Calculated properties

When V7Pd9 in I4/mmm is calculated with MACE-MPA-0 (machine-learned potential), the G_H is 77.49 GPa, the E_VRH is 201.8 GPa, the stiffness matrix element C11 is 224.1 GPa, the stiffness matrix element C12 is 153.3 GPa, the stiffness matrix element C13 is 126.8 GPa and the stiffness matrix element C33 is 269.6 GPa.
When Mg6Te5Se in C2/m is calculated with MACE-MPA-0 (machine-learned potential), the G_H is 25.68 GPa, the E_VRH is 64.40 GPa, the Poisson's ratio (Voigt–Reuss–Hill average) is 0.254, the v_L (polycrystal) is 4.096 km s⁻¹, the polycrystalline transverse sound velocity is 2.353 km s⁻¹ and the Debye temperature from elastic wave velocities is 263.5 K.
When NbCu2Al in No. 123 is calculated with r2SCAN, the G_H is 65.66 GPa, the E_VRH is 173.2 GPa, the stiffness matrix element C11 is 203.4 GPa, the stiffness matrix element C12 is 143.3 GPa, the stiffness matrix element C13 is 135.8 GPa and the stiffness matrix element C33 is 197.8 GPa.
We ran PET-OMAD-S (machine-learned potential) on Mg4SnSe2Te3 in No. 160 and found that its G_H is 29.72 GPa, its E_VRH is 74.89 GPa, its stiffness matrix element C11 is 87.66 GPa, its stiffness matrix element C12 is 31.26 GPa, its stiffness matrix element C13 is 35.53 GPa and its stiffness matrix element C33 is 88.04 GPa.
We ran r2SCAN on IrAgS4 in No. 10 and found that its G_H is 45.05 GPa, its E_VRH is 109.7 GPa, its Poisson's ratio (Voigt–Reuss–Hill average) is 0.218, its v_L (polycrystal) is 4.459 km s⁻¹ and its polycrystalline transverse sound velocity is 2.678 km s⁻¹.
We ran EAM (force field) on TiAu6Al6 in No. 71 (remark: doubtful: it relaxed to a cell whose proportions differ from the given one's by over 8%) and found that its G_H is 23.92 GPa, its E_VRH is 66.63 GPa, its Poisson's ratio (Voigt–Reuss–Hill average) is 0.393, its v_L (polycrystal) is 3.760 km s⁻¹, its polycrystalline transverse sound velocity is 1.581 km s⁻¹ and its Debye temperature from elastic wave velocities is 201.0 K.
We ran PET-MAD-S 1.6 (machine-learned potential) on SnGe5S2Se4 in No. 12 and found that its G_H is 26.63 GPa, its E_VRH is 64.63 GPa, its Poisson's ratio (Voigt–Reuss–Hill average) is 0.214, its v_L (polycrystal) is 3.789 km s⁻¹, its polycrystalline transverse sound velocity is 2.287 km s⁻¹ and its Debye temperature from elastic wave velocities is 263.1 K.
When K2ZrPoO6 in No. 225 is calculated with PET-MAD-S 1.6 (machine-learned potential), the G_H is 97.04 GPa, the E_VRH is 239.8 GPa, the stiffness matrix element C11 is 345.4 GPa, the stiffness matrix element C12 is 53.76 GPa, the stiffness matrix element C44 is 73.48 GPa and the Poisson's ratio (Voigt–Reuss–Hill average) is 0.235.